Compound & Symmetry & System & Theory & Remark & Result \\
\hline
LaK2RbI6 & R3 & Va_{K} (q = 0) defect (site 1 of 2), supercell size: 30 atoms & DFT (PBEsol) & - & total magnetization of the cell 0.999 μ_B; largest atomic spin magnetic moment 0.142 μ_B \\
trigonal ScInAlN$_{3}$ & P3m1, No. 156 & Pb substituting for In (Pb$_{\mathrm{In}}$) (site 1 of 2), 1 out of 6 & DFT (PBEsol) & doubtful & total magnetization of the cell 0.109 μ_B; largest atomic spin magnetic moment 0.018 μ_B \\
rhombohedral CuInHf$_{2}$O$_{6}$ & R3, No. 146 & neutral In-on-Hf antisite defect (In$_{\mathrm{Hf}}$) (site 1 of 2), 40-atom supercell & r2SCAN+rVV10 & doubtful & total magnetization of the cell 1 μ_B \\
WMo3Se8 & P-6m2 & Cl substituting for Se (site 2 of 4), 12.5% Cl & TM & doubtful: the moment doesn't fit the electron count, so bands are partly filled on this k-mesh & total magnetization of the cell 0.815 μ_B; largest atomic spin magnetic moment 0.653 μ_B \\